DFT results

Q: What does DFT-LDA give for the BaGePRh2 (100) surface [I4mm] (film 8.0 angstroms in thickness)?
A: The vacuum work function is 4.10 eV.